1. Hg2SeTe in P-4m2, on the lattice of Cd2SeTe: DFT-PBE (remark: without LO-TO splitting) top optical phonon 142 cm⁻¹
2. B2 RuZr in Pm-3m: DFT-PBE density of states within about 0.2 eV of the Fermi level 0.298 states/eV per atom, mean Fermi velocity 6.364 10⁵ m/s